Calculated properties

Formula	Space group	Theory	Atomic volume [Å³ per atom]
Bi6Se4S2Te3	Cm, monoclinic	HSE06+D3	30.4